DFT results

CdLiBO3 (P-6), holes
functional: HSE06 + SOC
Seebeck coefficient at 600 K (doping 1e+18 per cm³): 668 μV/K
Seebeck coefficient at 600 K (doping 1e+19 per cm³): 470 μV/K
Seebeck coefficient at 600 K (doping 1e+20 per cm³): 274 μV/K
Seebeck coefficient at 600 K (doping 1e+21 per cm³): 96 μV/K

C4H10N2O10Zn (C2/c)
functional: r²SCAN+rVV10
remark: without LO-TO splitting
highest zone-center phonon: 3371 cm-1